At the PET-MAD-S 1.6 (machine-learned potential) level, the (100) surface of PdCuGa (I4mm) (6.2 Å film) shows a surface energy per unit area of 1.54 J m⁻². According to hybrid DFT (HSE06), the (010) surface of monoclinic Li3TaO4 (lithium orthotantalate) (C2/m) (6.1 Å slab) has a surface energy per unit area of 1.12 J m⁻². According to PET-OMat-S (machine-learned potential), the tetragonal Rb2NiH4 (100) surface (I4/mmm) (11.7 Å slab) has a surface energy per unit area of 0.20 J m⁻². At the r2SCAN+rVV10 level, the tetragonal Y3Co2Ni (110) surface (P4/mmm) (9.4 Å slab) shows a surface energy per unit area of 1.60 J m⁻². At the DFT (r2SCAN) level, the trigonal CoPtCu4 (10-10) surface (P-3m1) (13.5 Å slab) shows a surface energy per unit area of 1.70 J m⁻². According to DFT (PBEsol), the orthorhombic ordered GaP0.5As0.5 (100) surface (Pca21) (10.2 Å slab) has a surface energy per unit area of 0.64 J m⁻². According to PET-OMat-S+D3(BJ) (machine-learned potential), the monoclinic Cs2Ge3Te5 (010) surface (C2/m) (6.5 Å slab) has a surface energy per unit area of 0.29 J m⁻². According to hybrid DFT (HSE06), the hexagonal Sc3Zn4Si2 (10-10) surface (P-62m) (11.1 Å slab) (remark: doubtful: it includes the strain energy of another functional's geometry) has a surface energy per unit area of 1.58 J m⁻². At the hybrid DFT (HSE06) level, the rhombohedral Mo3N2 (10-11) surface (R-3m) (4.9 Å slab) (remark: doubtful: it includes the strain energy of another functional's geometry) shows a surface energy per unit area of 2.59 J m⁻². At the r2SCAN+D4 level, the orthorhombic Zn2GaNO2 (100) surface (Cmc21) (4.8 Å slab) shows a surface energy per unit area of 1.19 J m⁻². According to rev-vdW-DF2, the orthorhombic HfPdGa2 (100) surface (Pnma) (16.3 Å slab) (remark: doubtful: it includes the strain energy of another functional's geometry) has a surface energy per unit area of 1.91 J m⁻². At the DFT (PBEsol) level, the (010) surface of CaPb2Te3 (Immm) (6.4 Å film) shows a surface energy per unit area of 0.22 J m⁻². According to EAM (force field), the orthorhombic Fe2Pd6Cu (100) surface (Fmmm) (3.9 Å slab) has a surface energy per unit area of 1.71 J m⁻². According to hybrid DFT (HSE06), the tetragonal Fe4Co3Pd (100) surface (I4/mmm) (9.6 Å slab) (remark: doubtful: it includes the strain energy of another functional's geometry) has a surface energy per unit area of 2.07 J m⁻². At the HISS level, the tetragonal IrCoPtAl (110) surface (P4mm) (3.9 Å slab) (remark: doubtful: it includes the strain energy of another functional's geometry) shows a surface energy per unit area of 2.22 J m⁻². According to DFT (PBEsol), the hexagonal TiRh3 (10-11) surface (P63/mmc) (9.5 Å slab) has a surface energy per unit area of 2.76 J m⁻². According to DFT (LDA), the tetragonal CaTiIr2Ge (100) surface (I-4m2) (6.0 Å slab) (remark: doubtful: it includes the strain energy of another functional's geometry) has a surface energy per unit area of 1.59 J m⁻². At the DFT (PBEsol) level, the monoclinic CoPd2 (100) surface (C2/m) (14.5 Å slab) shows a surface energy per unit area of 2.09 J m⁻². At the MACE-MPA-0 (machine-learned potential) level, the monoclinic Pb2SO4F2 (001) surface (C2/c) (16.4 Å slab) shows a surface energy per unit area of 0.26 J m⁻². According to DFT (PBEsol), the tetragonal Au5Sn4 (001) surface (I4/m) (4.1 Å slab) has a surface energy per unit area of 0.71 J m⁻². At the HSEsol level, the monoclinic Mg2Cr2O7 (110) surface (C2/m) (14.8 Å slab) (remark: doubtful: it includes the strain energy of another functional's geometry) shows a surface energy per unit area of 0.27 J m⁻². At the PET-OMAD-S (machine-learned potential) level, the (001) surface of Sr3MgIn (Cmcm) (8.7 Å film) shows a surface energy per unit area of 0.42 J m⁻². At the hybrid DFT (HSE06) level, the (11-20) surface of BaSrTe2 (R3m) (9.4 Å film) shows a surface energy per unit area of 0.49 J m⁻². According to DFT (PBEsol), the orthorhombic ErPt (010) surface (Pnma) (4.4 Å slab) has a surface energy per unit area of 1.31 J m⁻². According to r2SCAN+SOC, the tetragonal ordered MgSe0.5Te0.5 (110) surface (P4/mmm) (11.4 Å slab) (remark: doubtful: it includes the strain energy of another functional's geometry) has a surface energy per unit area of 0.22 J m⁻². According to DFT (PBEsol), the (001) surface of Ta8Nb3 (C2/m) (10.9 Å film) has a surface energy per unit area of 2.98 J m⁻². According to SevenNet-l3i5 (machine-learned potential), the (100) surface of FeIr2Ni (I-4m2) (3.6 Å film) has a surface energy per unit area of 0.94 J m⁻². According to DFT (r2SCAN), the orthorhombic BaSr2O3 (100) surface (Immm) (7.4 Å slab) has a surface energy per unit area of 1.02 J m⁻². At the hybrid DFT (HSE06) level, the (001) surface of Lu2ZrO5 (Cmcm) (5.4 Å film) shows a surface energy per unit area of 1.47 J m⁻². At the DFT (PBEsol) level, the monoclinic Ca2Hf3O8 (110) surface (C2/m) (16.4 Å slab) shows a surface energy per unit area of 1.18 J m⁻². According to DFT (r2SCAN), the trigonal Ba2PdSn6 (10-10) surface (P-3m1) (11.9 Å slab) has a surface energy per unit area of 0.36 J m⁻². According to DFT (r2SCAN), the monoclinic Bi2Te2Se (010) surface (P21/m) (10.8 Å slab) (remark: doubtful: the cell's symmetry or starting geometry may have kept it from a lower structure) has a surface energy per unit area of 0.25 J m⁻².